Simulation summary

IrRhZnSi (F-43m), (110) surface, 4.2 Å film
functional: hybrid DFT (HSE06)
remark: doubtful
N(E) within ~0.2 eV of EF: 0.374 states/eV per atom

hexagonal Ti2W2AlC3 (P63mc)
functional: PET-MAD-S 1.6 (machine-learned potential)
Voigt–Reuss–Hill shear modulus: 127.2 GPa
isotropic Young's modulus in the Voigt–Reuss–Hill (VRH) scheme: 314.6 GPa
C11: 347.8 GPa
C12: 109.4 GPa
C13: 135.2 GPa
C33: 337.0 GPa